Simulation summary

LC-ωPBE-D3(BJ)/SMD//B3LYP-D4 run on aqueous cleavage of the Si-O bond of Si(OSiH3)2(O⁻)-OSiH3 (a cluster model of SiO2 in an alkali) by F⁻, extra explicit waters: 3, etchant: 1 M, mechanism: associative (remark: this method missed its lab check; a structure keeps a stray imaginary mode; continuum solvation is poor at so high a charge) finished: Gibbs energy barrier at 25 °C (largest rise from the reactants or any minimum reached first) = 84.8 kJ/mol, log10 of the Eyring rate per bond in s⁻¹ (25 °C, 1 mol/L of etchant) = -2.1
harmonic transition-state theory on rev-vdW-DF2 run on elementary step CH3CH2I* → CH2CH2I* + H* on CH2CHCH2-covered Rh(111) with 3.0 preadsorbed CH2CHCH2 per nm², periodic surface cell of 1.01 square nanometres (remark: this method missed its lab check on clean surfaces' barriers; any barrier to entering the layer is left out) finished: log10 of the reaction probability per collision from the gas (300 °C, if the layer doesn't block it) = -3.9
transition-state theory on RPBE with PBEsol's prefactor run on a single Zr adatom at a close-packed step of Nb(110) (remark: the same calculation in r2SCAN+rVV10 missed its lab check on barriers; the slab's magnetism may be an artefact) finished: rate per path of descending the step by a hop (25 °C) = 2.7e-10 s⁻¹, rate per path of descending the step by a hop (100 °C) = 6.7e-06 s⁻¹, rate per path of descending the step by a hop (250 °C) = 0.70 s⁻¹, rate per path of descending the step by a hop (400 °C) = 420 s⁻¹
TASK run on V_O–N pair near the orthorhombic HfO2(100)/amorphous SiO2 heterointerface, 0.7 Å deep in the o-phase HfO2, relative to interface 1 (remark: one site in one model; a metastable level in HSE06; the defect moves or rebonds away from this site; a nearby site is lower; a lower state of another sort isn't counted; includes a wider rearrangement of the stack; its depth differs with its charge; the same calculation in HSE06 missed its lab check) finished: transition level above valence band of orthorhombic HfO2 (+5/+4) = 2.15 eV
LAK ΔSCF on r2SCAN geometries run on In-Ga-O in the amorphous phase (In:Ga at. ratio 3:1), In atom (neighbours O at 2.07, 2.19, 2.21, 2.24 and 2.31 Å; H at 1.80 Å; nearest metal Ga at 3.07 Å; 1.8 Å from the defect) at interstitial H (charge -1; as H on metal; nearest metals In at 1.8 Å, In at 1.9 Å, In at 2.9 Å, In at 3.2 Å and In at 3.3 Å) (remark: not checked against measurements; a learned potential made the glass; usually not the lowest form at this charge; without the cell's charged background, about 0.2 eV higher per unit of positive charge) finished: core-level In 3d binding-energy shift (relative to its element's mean in the defect-free film) = -0.44 eV
r2SCAN on rescaled PBEsol geometries run on Co (cobalt metal) (#194), freestanding 1.19-nm-thick (0001)-oriented thin film, slab of 6 atomic layers, ordered Cl adlayer (9.6 atoms/nm²) on the top surface finished: density of states at the Fermi level (per atom of the conductor) = 0.625 states/(eV atom)
r2SCAN on HSE06 geometries run on alpha-aluminium oxide (#167), defect pair of aluminum-site gallium and aluminum-site zinc, charge 0, spin 1/2, about C1 symmetry, nucleus: O with 2 Al at 1.81 to 1.89 Å, 1 Zn at 1.91 Å and 1 Ga at 2.01 Å, 4.1 Å from the atom with the most spin (remark: HSE06, which gave the structure, may spread the hole too far) finished: quadrupole coupling eQVzz/h of ¹⁷O = 2.58 MHz, net spin on the atom (in its Voronoi cell) = 0.089 electrons
r2SCAN+rVV10//rev-vdW-DF2 run on solid Co2(C11H28Si4)(CO)6 (C11H28Si4 has SMILES C#C[Si]([Si](C)(C)C)([Si](C)(C)C)[Si](C)(C)C), orthorhombic molecular crystal in Pbca with 8 formula units in the unit cell (remark: the same calculation in rev-vdW-DF2 missed its lab check on differences between like compounds) finished: static sublimation energy (no vibrations) = 130.6 kJ/mol, sublimation enthalpy at 298 K (estimated as the static energy minus 2RT) = 125.6 kJ/mol